DFT results

Within transition-state theory on optB88-vdW//r²SCAN+rVV10, tetrakis(dimethylamido)molybdenum adsorbed on a full inhibitor layer of aniline (bound by aniline + OH* → C6H6N* + H2O; 4.5 per nm²), less one molecule per cell, on amorphous Al2O3 with 7.2 OH/nm² (1.11 nm² supercell, gas pressure 10 Pa) (remark: not checked against measurements; one patch of a glass that a learned potential made; the slab has a lower form; with estimated vibrations) is found to have a common logarithm of the fraction of sites occupied by the intact molecule at equilibrium at 250 °C, disregarding reactions of -6.6.

Within transition-state theory on rev-vdW-DF2//r²SCAN+rVV10, butylamine adsorbed on methylated a-SiO2 representing SiOCH, with surface densities of 2.8 nm⁻² for Si-CH3 and 1.4 nm⁻² for OH (1.45 nm² supercell, gas pressure 10 Pa) (remark: not checked against measurements; one patch of a glass that a learned potential made; the slab may have a lower form) is found to have a common logarithm of the fraction of sites occupied by the intact molecule at equilibrium at 250 °C, disregarding reactions of -4.5.

Bis(cyclopentadienyl)dihydridomolybdenum adsorbed on a full inhibitor layer of bis(dimethylamino)dimethylsilane (bound by SiMe2(NMe2)2 → SiC6H17N2* + ½ H2; 2.0 per nm²) on pristine Mo(110) (1.54 nm² supercell, gas pressure 10 Pa) was studied in transition-state theory on optB88-vdW//r²SCAN+rVV10 (remark: not checked against measurements; with estimated vibrations), where its common logarithm of the fraction of sites occupied by the intact molecule at equilibrium at 250 °C, disregarding reactions equals -5.8.

Tricarbonyl(trimethylenemethane)ruthenium adsorbed on a full inhibitor layer of (dimethylamino)trimethylsilane (bound by SiMe3(NMe2) → SiC5H14N* + ½ H2; 1.8 per nm²), less one molecule per cell, on pristine Pt(111) (1.67 nm² supercell, gas pressure 10 Pa) was studied in transition-state theory on r²SCAN+rVV10 (remark: not checked against measurements; with estimated vibrations), where its common logarithm of the fraction of sites occupied by the intact molecule at equilibrium at 250 °C, disregarding reactions equals 0.0.

Within transition-state theory on rev-vdW-DF2//r²SCAN+rVV10, thiophene adsorbed on clean TiN(100) (1.16 nm² supercell, gas pressure 10 Pa) (remark: not checked against measurements) is found to have a common logarithm of the fraction of sites occupied by the intact molecule at equilibrium at 250 °C, disregarding reactions of -5.5.

Within transition-state theory on rev-vdW-DF2//r²SCAN+rVV10, tricarbonyl(trimethylenemethane)ruthenium adsorbed on a full inhibitor layer of acetic acid (bound by AcOH + NH2* → C2H3O2* + NH3; 4.3 per nm²) on amorphous Si3N4 with 4.3 NH2 and 4.3 NH per nm² (1.16 nm² cell, gas at 10 Pa) (remark: not checked against measurements; one patch of a glass that a learned potential made; the slab has a lower form; with estimated vibrations) is found to have a common logarithm of the fraction of sites occupied by the intact molecule at equilibrium at 250 °C, disregarding reactions of -9.1.

(cyclopentadienyl)tris(dimethylamido)hafnium adsorbed on a full inhibitor layer of 1-hexyne (bound by BuCCH → C6H9* + ½ H2; 5.4 per nm²), less one molecule per cell, on pristine W(110) (1.48 nm² supercell, gas pressure 10 Pa) was studied in transition-state theory on r²SCAN+rVV10 (remark: not checked against measurements; with estimated vibrations), where its common logarithm of the fraction of sites occupied by the intact molecule at equilibrium at 250 °C, disregarding reactions equals -9.7.

MoCl5 adsorbed on a full inhibitor layer of acetylacetone (enol) (bound by Hacac + OH* → C5H7O2* + H2O; 3.1 per nm²), less one molecule per cell, on amorphous Ta2O5 with 4.7 OH per nm² (1.27 nm² cell, gas at 10 Pa) was studied in transition-state theory on HSE06-D3(BJ)//r²SCAN+rVV10 (remark: not checked against measurements; one patch of a glass that a learned potential made; the slab has a lower form; with estimated vibrations), where its common logarithm of the fraction of sites occupied by the intact molecule at equilibrium at 400 °C, disregarding reactions equals -1.7.

HfCl4 adsorbed on a full inhibitor layer of butylphosphonic acid (bound by BuPO3H2 + H* → PC4H10O3* + H2; 5.1 per nm²) on H-capped silicon (100)-(2×1) surface, one H on each atom of the dimers (1.18 nm² supercell, gas pressure 10 Pa) was studied in transition-state theory on rev-vdW-DF2//r²SCAN+rVV10 (remark: not checked against measurements; with estimated vibrations), where its common logarithm of the fraction of sites occupied by the intact molecule at equilibrium at 250 °C, disregarding reactions equals -8.9.

Bis(acetylacetonato)dicarbonylruthenium adsorbed on bare Ru(0001) (1.57 nm² cell, gas at 10 Pa) was studied in transition-state theory on r²SCAN+rVV10 (remark: the adsorbed molecule has a nearly broken bond), where its common logarithm of the fraction of sites occupied by the intact molecule at equilibrium at 250 °C, disregarding reactions equals 0.0.

Within transition-state theory on r²SCAN+rVV10, tetrakis(dimethylamido)zirconium adsorbed on pristine Cu(111) (0.88 nm² supercell, gas pressure 10 Pa) (remark: crowded by its periodic images) is found to have a common logarithm of the fraction of sites occupied by the intact molecule at equilibrium at 250 °C, disregarding reactions of -0.1.

HfCl4 adsorbed on a full inhibitor layer of iodoethane (bound by EtI → C2H5* + I*; 1.7 per nm²), less one molecule per cell, on amorphous HfO2 with 6.7 OH/nm² (1.19 nm² supercell, gas pressure 10 Pa) was studied in transition-state theory on optB88-vdW//r²SCAN+rVV10 (remark: not checked against measurements; one patch of a glass that a learned potential made; with estimated vibrations), where its common logarithm of the fraction of sites occupied by the intact molecule at equilibrium at 250 °C, disregarding reactions equals 0.0.

Within transition-state theory on optB88-vdW//r²SCAN+rVV10, tetrakis(dimethylamido)hafnium adsorbed on a full inhibitor layer of trimethoxy(propyl)silane (bound by Si(nPr)(OMe)3 + H* → SiC5H13O2* + CH4O; 2.0 per nm²) on amorphous TiO2 with 4.1 OH/nm² (1.46 nm² supercell, gas pressure 10 Pa) (remark: not checked against measurements; one patch of a glass that a learned potential made; with estimated vibrations) is found to have a common logarithm of the fraction of sites occupied by the intact molecule at equilibrium at 250 °C, disregarding reactions of -4.3.